Simulation summary

orthorhombic Zn2Cd3SeTe4 in Imm2
functional: MACE-MPA-0 (machine-learned potential)
V/N: 32.5 Å³/atom

triclinic MoOI4 in P1
functional: rev-vdW-DF2
V/N: 30.1 Å³/atom

cubic Sr2SiGeS6 in Fm-3m
functional: DFT-r2SCAN
V/N: 21.1 Å³/atom

Co2In2SnBi in Cm
functional: DFT-r2SCAN
V/N: 20.2 Å³/atom